Calculated properties

Compound  System  Functional  Remark  Result
monoclinic HfO2(-111) hydroxylated to 2.3 terminal OH/nm² and 2.3 bridging OH/nm²  reaction O-H* + MgCp2 → O-Mg(C5H5)* + CpH (first ligand exchange), 1.31 nm² supercell  HSE06-D3(BJ)//r2SCAN+rVV10  r2SCAN+rVV10 missed its lab check on barriers; a higher saddle may lie on the way; a lower path may exist; other bonds change too  transition-state energy (relative to the separated reactants) -1.15 eV; reverse barrier (from the adsorbed products) 1.03 eV
cubic ZnS (F-43m) with Cl on 3.12% of the S sites (8.0×10²⁰ cm⁻³)  periodic array of neutral dopants, at the undoped r2SCAN lattice, no spin-orbit coupling  LAK on r2SCAN geometries  not checked against measurements  Fermi level above the conduction band edge (undoped host with as many electrons in rigid bands) 0.923 eV; density of states at the Fermi level (undoped host with as many electrons in rigid bands) 3.3e+21 per eV per cm³
CH2CHNCH2 adsorbed on Al-terminated Ni2Al3(10-11)  -  rev-vdW-DF2  this method missed its lab check on binding energies  harmonic free energy of adsorption at 10 Pa (200 °C) -1.78 eV; harmonic free energy of adsorption at 10 Pa (300 °C) -1.48 eV; harmonic free energy of adsorption at 10 Pa (400 °C) -1.19 eV
formation of HCO* and H* from HCHO* on the Ru(0001) slab with EtCp preadsorbed at a surface density of 1.9 nm⁻²  surface cell area 1.59 nm²  harmonic transition-state theory on RPBE//rev-vdW-DF2  -  log10 of the forward rate constant in s⁻¹ (200 °C) 12.6; log10 of the forward rate constant in s⁻¹ (300 °C) 12.7; log10 of the forward rate constant in s⁻¹ (400 °C) 12.8